Calculated properties

Task: estimate the r2SCAN result for Ca7SnO8 [R3m, no. 160] (spin polarisation off).
Answer: cell volume per atom 14 Å³/atom

Q: What does r2SCAN give for BaMgTiTe4 [I-4]?
A: The cell volume per atom is 38 Å³/atom.

Q: What does r2SCAN give for Bi2UO6 [P-3m1]?
A: The cell volume per atom is 14 Å³/atom.

Task: estimate the r2SCAN result for Ti2Zn3Si [Pmma, no. 51].
Answer: cell volume per atom 15 Å³/atom

Q: What does r2SCAN+rVV10 give for Ag4WTe4 [P-1, no. 2]?
A: The cell volume per atom is 24 Å³/atom.

Q: What does r2SCAN+rVV10 give for FeHfNS2 [P3m1, no. 156]?
A: The cell volume per atom is 17 Å³/atom.

Task: estimate the r2SCAN+rVV10 result for Ba4Ag2PbBi2Te4Se2 [R-3m].
Answer: cell volume per atom 36 Å³/atom

Task: estimate the r2SCAN result for Ti3BeO [Cmcm, no. 63].
Answer: cell volume per atom 12 Å³/atom